1. 4H-CSi (P63mc), Cr-on-Si substitution (CrSi), at a cubic (k) Si lattice site, total spin moment 2 μB in the 0 charge state and 3 μB in the -1 charge state: DD-r²SCAN (remark: such values missed their lab check) emission width at 0 K (electron capture at charge 0) 0.42 eV, emission width at 0 K (hole capture at charge -1) 0.41 eV
2. Rh(PF3)4/Rh(111): rev-vdW-DF2 (remark: some starts fell apart, so it may be short-lived) shortest bond from adsorbate Rh to surface Rh 2.76 Å, shortest bond from adsorbate P to surface Rh 2.27 Å, shortest bond from adsorbate F to surface Rh 2.31 Å, longest Rh-P bond length within the adsorbate 2.37 Å, longest F-P bond length within the adsorbate 1.69 Å
3. SiICH2CHCH2* -> SiCH2CHCH2* + I* on PtSi(011) with Si termination, in the b < a < c setting: harmonic transition-state theory on r²SCAN+rVV10//rev-vdW-DF2 (remark: the same calculation in rev-vdW-DF2 missed its lab check on barriers) log10 of the forward rate constant in s⁻¹ (200 °C) 7.9, log10 of the forward rate constant in s⁻¹ (300 °C) 8.8, log10 of the forward rate constant in s⁻¹ (400 °C) 9.3, log10 of the backward rate constant in s⁻¹ (300 °C, per site at unit coverages) 6.1
4. gaseous Ti(SH)4, name: tetrakis(sulfanyl)titanium: r²SCAN-D4//ωB97X-D3(BJ) (remark: not checked against measurements) vertical ionization energy 9.30 eV, adiabatic ionization energy 8.87 eV, vertical electron affinity 1.60 eV, adiabatic electron affinity 2.18 eV, anion vertical detachment energy 2.50 eV
5. the gas-phase dissociative electron attachment e⁻ + NH2OH → HONH + H⁻, parent molecule: hydroxylamine: ωB97M-V//ωB97X-D3(BJ) (remark: not checked against measurements) thermochemical threshold energy at 0 K 2.79 eV
6. an extra C atom in amorphous Ta4N5, mean over cells, without zero-point energy: DFT-r2SCAN (remark: not checked against measurements; for H in metallic glasses such barriers are mostly above the measured ones; a learned potential made the glass) activation energy of permeation (per atom, from diamond) 3.51 eV
7. cubic InP (F-43m), antiphase domain boundary on (110), electron-doped to 2×10²⁰ free carriers/cm³, after lateral sliding from ideal registry: HSE06 on r²SCAN geometries (remark: not checked against measurements; the cell has little or no gap) fault energy 463 mJ/m²
8. IrSi thermal ALD (IrF6 → SiH3Cl pulse sequence) on IrSi(011) (Si-terminated, b < a < c), doses: 10 Pa for 2 s then 100 Pa for 10 s, with 5 s purges: a mean-field microkinetic model on r²SCAN+rVV10//rev-vdW-DF2 (worse than guessing on published processes) (remark: this model missed its lab check; some by-products' volatility is assumed; saturation is unsure, as dense layers rebuild the surface; no growth of IrSi; that may be false, as this functional puts deposition too far uphill; not yet steady) net Ir growth per cycle (100 °C) 0.00 atoms/nm², net Si growth per cycle (100 °C) 0.00 atoms/nm²
9. bare Mo(110) surface, reaction Cl* + AlMe2* → AlMe2Cl (ligand's removal by a reducing agent's fragment; following AlMe2Cl → AlMe2* + Cl*; the grafted Al is bonded to three Mo of the surface), 1.12 nm² supercell: r²SCAN+rVV10 zero-point correction to the activation barrier 0.00 eV, zero-point correction to the reaction energy (to the separated products) 0.00 eV
10. Ru(acac)2 → Ru(acac) + acac (all species adsorbed on Ru(0001)), acac: acetylacetonate: RPBE//rev-vdW-DF2 activation barrier from the adsorbed reactant 0.49 eV
11. wurtzite Al0.75Sc0.25N with In on 12.5% of the cation sites, stress-free, one quasi-random Al30Sc12In6N48 cell: DFT (LDA) (remark: the same calculation in r2SCAN+rVV10 missed its lab check) electromechanical coupling kt² 15.2 %
12. monoclinic HfO4Zr (Pc), W–F complex (WHf–FO), chemically ordered alloy, most stable configuration at every charge state: DD-r²SCAN (remark: the supercell may bias an open shell's anisotropy; not checked against measurements) lowest principal value of the elastic dipole (positive if it expands the crystal) (charge +1, Fermi level at the valence band top) -6.8 eV, middle principal value of the elastic dipole (positive if it expands the crystal) (charge +1, Fermi level at the valence band top) -1.7 eV, highest principal value of the elastic dipole (positive if it expands the crystal) (charge +1, Fermi level at the valence band top) 0.1 eV